the Cu–Os pair (neutral atoms, isolated) (lowest potential curve found, separated-atom asymptote set to zero) was studied in scalar-relativistic LDA (remark: not checked against measurements), where its E_int at R = 0.8 Å equals 423.1 eV and its E_int at R = 0.9 Å equals 248.2 eV.

the Cr–Kr pair (neutral atoms, isolated) (lowest potential curve found, separated-atom asymptote set to zero) was studied in scalar-relativistic LDA (remark: not checked against measurements), where its E_int at R = 0.25 Å equals 9053.4 eV, its E_int at R = 0.3 Å equals 5944.5 eV, its E_int at R = 0.35 Å equals 4078.5 eV, its E_int at R = 0.4 Å equals 2777.1 eV, its E_int at R = 0.45 Å equals 1955.9 eV and its E_int at R = 0.5 Å equals 1425.8 eV.